DFT results

## Nb3Ti4(110) (I4/mmm, No. 139), 6.9 Å film
r2SCAN results
surface energy γ: 2.04 J/m²

## BaMo2F8 (Immm), (010) surface, 4.2 Å film
WC results
remark: not the ground state; doubtful: it includes the strain energy of another functional's geometry
surface energy γ: 0.11 J/m²